Simulation summary

crystal, symmetry, system, theory, result, experiment
CrTeI, #74, -, r2SCAN+rVV10, crystal density 5.83 g/cm³; cohesive energy 3.03 eV atom⁻¹; DOS at the Fermi level 0.348 per eV per atom, -
RhSbO4, Cmmm, -, DFT-r2SCAN, crystal density 7.18 g/cm³; formation energy with respect to competing phases 34 meV per atom; cohesive energy 4.50 eV atom⁻¹, -
CsCu3O2, #164, -, r2SCAN+rVV10, crystal density 4.88 g/cm³; formation energy with respect to competing phases 3 meV per atom; cohesive energy 3.96 eV atom⁻¹, -
Fe2Ni2PdPt3, #47, -, DFT-r2SCAN, crystal density 14.20 g/cm³; formation energy with respect to competing phases 10 meV per atom; cohesive energy 5.23 eV atom⁻¹; DOS at the Fermi level 0.57 per eV per atom, -
NiPt2B, C2/m, -, DFT-r2SCAN, crystal density 15.61 g/cm³; formation energy with respect to competing phases 57 meV per atom; cohesive energy 5.74 eV atom⁻¹; DOS at the Fermi level 0.48 per eV per atom, -
MnFeGaO4, #74, -, r2SCAN+U, crystal density 5.30 g/cm³; formation energy with respect to competing phases 8 meV per atom, -
PbCdSe2, #186, -, r2SCAN+rVV10, crystal density 6.76 g/cm³; formation energy with respect to competing phases 47 meV per atom; cohesive energy 3.11 eV atom⁻¹, -
ScPtIn, #189, -, DFT-r2SCAN, crystal density 10.12 g/cm³; formation energy with respect to competing phases -31 meV per atom; cohesive energy 5.06 eV atom⁻¹; DOS at the Fermi level 0.75 per eV per atom, -
Mn3F8, #12, -, r2SCAN+U+rVV10, crystal density 3.63 g/cm³; formation energy with respect to competing phases 20 meV per atom, -
PbAl2O4, #40, -, r2SCAN+rVV10, crystal density 5.50 g/cm³; formation energy with respect to competing phases 28 meV per atom; cohesive energy 5.88 eV atom⁻¹, PbAl2O4 (P21): density 5640 kg/m³
U4FeSi3, #140, -, DFT-r2SCAN, crystal density 12.18 g/cm³; cohesive energy 5.21 eV atom⁻¹; DOS at the Fermi level 1.27 per eV per atom, -
LiYScCu2, #136, no spin, DFT-r2SCAN, crystal density 4.58 g/cm³; cohesive energy 3.62 eV atom⁻¹; DOS at the Fermi level 0.81 per eV per atom, -